crystal	case	functional	remark	result
(110) face of silicon capped with chlorine atoms	reaction SiH2(g) + Cl* → SiH2Cl* (insertion in a surface bond) at a surface Si atom, A = 1.25 nm² per surface cell	transition-state theory on HSE06-D3(BJ)//r²SCAN+rVV10 with a ωB97M-V cluster correction	not checked against measurements; includes the strain of a crowded layer	log10 k$_{ads}$→TS (k in s⁻¹) at 400 °C 7.7; log10 k$_{ads}$→TS (k in s⁻¹) at 600 °C 8.6; log10 k$_{ads}$→TS (k in s⁻¹) at 800 °C 9.1; log10 k$_{ads}$→TS (k in s⁻¹) at 1000 °C 9.4
α-cristobalite SiO$_2$(101) with 4.9 Q3 silanols (single Si-OH) per nm²	reaction O-AlEt2* + H2O → O-AlEt(OH)* + C2H6 (co-reactant's ligand exchange; following O-H* + AlEt3 → O-AlEt2* + C2H6; the grafted Al is bonded to one O and one OH of the surface), A = 1.63 nm² per surface cell	transition-state theory on rev-vdW-DF2//r²SCAN+rVV10	r2SCAN+rVV10 missed its lab check on barriers	log10 k$_{ads}$→TS (k in s⁻¹) at 400 °C 8.3
otherwise H-saturated Si(001)(2×1)	reaction PH2* + H* → PH* + H2(g) (elimination from an adsorbed fragment; the group's H leaves with the other site's H, and its P atom bonds to that site) at neighbouring atoms of two dimers in one row (Ge-PH2 and Ge-H), A = 2.36 nm² per surface cell	transition-state theory on HSE06-D3(BJ)//r²SCAN+rVV10	not checked against measurements; a spin crossing wasn't calculated	log10 of k in 1/s for the activated step at a temperature of 400 °C -1.0; log10 of k in 1/s for the activated step at a temperature of 600 °C 2.7; log10 of k in 1/s for the activated step at a temperature of 800 °C 5.0; log10 of k in 1/s for the activated step at a temperature of 1000 °C 6.6